DFT results

alpha2-trititanium aluminide, hafnium on the titanium site, (0001)-oriented, in-plane biaxial strain of -2.25%, 1 of 18 sites doped / LDA (remark: doubtful: it includes the strain energy of another functional's geometry) / energy of substitution 0.28 eV
strontium digermanide [P-3m1, trigonal], lanthanum on the strontium site, 1 of 9 replaced / PET-MAD-S 1.6 (machine-learned potential) / energy of substitution -0.15 eV
Ge3Si3N8 [P-6, hexagonal], oxygen on the nitrogen site (next to 3 Si), 1 of 16 replaced / SevenNet-l3i5 (machine-learned potential) / energy of substitution -1.18 eV
InGaAl2Sb4 [P1, triclinic], lead on the indium site, 1 of 4 replaced / MACE-MPA-0 (machine-learned potential) / energy of substitution 0.65 eV
In6TeSe3S2, phosphorus on the sulfur site in a sheet, 1 of 6 replaced / PBE+D4 (remark: doubtful: it includes the strain energy of another functional's geometry) / energy of substitution 2.13 eV
C15 HfZn2 [Fd-3m, cubic], tungsten on the hafnium site, 1 of 8 replaced / r2SCAN / energy of substitution 0.86 eV
alpha-tungsten, hafnium substitutional, 1 of 32 replaced / SCAN (remark: doubtful: it includes the strain energy of another functional's geometry) / energy of substitution -0.13 eV
CuAu-ordered GaAlAs2 [P-4m2], Ge substituting for As, 1 in 16 / r2SCAN (remark: doubtful: it includes the strain energy of another functional's geometry) / energy of substitution 1.81 eV
KLiTe [P4/nmm, tetragonal], lead on the lithium site, (001)-oriented, in-plane biaxial strain of +1.5%, 1 of 8 sites doped / SevenNet-l3i5 (machine-learned potential) / energy of substitution 1.69 eV
α-silicon nitride [P31c, trigonal], sulfur on the nitrogen site (site 4 of 4), 1 of 16 replaced / PBE (remark: doubtful: it includes the strain energy of another functional's geometry) / energy of substitution 4.58 eV
SnSi3C2Ge2 [P3m1], Sb substituting for Sn, 1 in 4 / r2SCAN / energy of substitution 1.45 eV
MoVS4 [P-6m2, hexagonal], antimony on the sulfur site (next to 3 Mo), 1 of 16 replaced / vdW-DF2 (remark: doubtful: it includes the strain energy of another functional's geometry) / energy of substitution 3.14 eV
CaCu2SnSe4 [I-4, tetragonal], zinc on the copper site (site 1 of 2), 1 of 8 replaced / MACE-MPA-0 (machine-learned potential) / energy of substitution -0.64 eV
HfWTi2O8 [Pmm2, orthorhombic], vanadium on the titanium site (site 1 of 2), 1 of 4 replaced / WC (remark: doubtful: it includes the strain energy of another functional's geometry) / energy of substitution 2.93 eV
monoclinic scandia, nitrogen on the oxygen site (site 2 of 5), 1 of 18 replaced / r2SCAN (remark: doubtful: it includes the strain energy of another functional's geometry) / energy of substitution 5.51 eV
ScAlN2 [R-3m, rhombohedral], mercury on the aluminum site, 1 of 8 replaced / MACE-MPA-0+D3(BJ) (machine-learned potential) / energy of substitution 6.85 eV
Zn6SSe5 [P1, triclinic], arsenic on the selenium site (site 2 of 5), 1 of 10 replaced / AM05 (remark: doubtful: it includes the strain energy of another functional's geometry) / energy of substitution 1.99 eV
hafnium ditelluride [P-3m1, trigonal], titanium on the hafnium site, 1 of 9 replaced / PBE+D3(BJ) / energy of substitution 0.47 eV
ZrMo2 [I41/amd], Hf substituting for Zr, under -0.8% of biaxial strain in the (001) plane, 1 in 8 / PBEsol / energy of substitution -0.09 eV
NiSnSb2 [R3m, rhombohedral], indium on the nickel site, 1 of 7 replaced / PET-OMat-S (machine-learned potential) / energy of substitution -0.76 eV
In4Sb3As [P-43m], Pb substituting for In, 1 in 16 / PBEsol+D3 (remark: doubtful: it includes the strain energy of another functional's geometry) / energy of substitution 0.74 eV
Ga2NbSbO8 [Cm, monoclinic], silicon on the gallium site (site 2 of 2), 1 of 8 replaced / PBEsol / energy of substitution -1.21 eV
GaB2As3 [P3m1, trigonal], cadmium on the boron site (site 1 of 4), 1 of 16 replaced / LDA (remark: doubtful: it includes the strain energy of another functional's geometry) / energy of substitution 0.93 eV
perovskite CaNiH3, lead on the calcium site, 1 of 8 replaced / r2SCAN (remark: doubtful: it includes the strain energy of another functional's geometry) / energy of substitution 3.51 eV